We ran r2SCAN on r2SCAN+rVV10 geometries on the reaction Ti-O + NH3 → Ti-NH2 + H-O of one molecule with one Ti-O bond in a-TiO2 (at one 1.92 Å bond picked as typical, with the attacked Ti bonded to 6 O, and the leaving O to 3 Ti at angles of 97° and 155° to the bond) (remark: not checked against measurements; a learned potential made the glass; other bonds change too; the search is unsure in glasses with a metal) and found that its pre-reactive complex energy relative to the separated reactants (free molecule and empty glass) is 1.90 eV.

When an O atom (of a hydroxyl; neighbours Ga at 1.90 Å (which has 4 O), Zn at 2.10 Å (5 O); H at 0.977 Å; 0.98 Å from the defect) at interstitial H (charge -1; as a hydroxyl; nearest metals Ga at 2.3 Å, In at 2.4 Å, In at 2.6 Å, Zn at 2.7 Å and In at 2.7 Å) in amorphous In-Ga-Zn oxide (In:Ga:Zn = 4:1:1) is calculated with r2SCAN ΔSCF (remark: a learned potential made the glass; metals trap two of the electrons, and in HSE06 such forms are almost never as stable as charge +1; without the cell's charged background, about 0.2 eV higher per unit of positive charge), the O 1s BE shift vs. mean O BE of the defect-free film is 1.39 eV.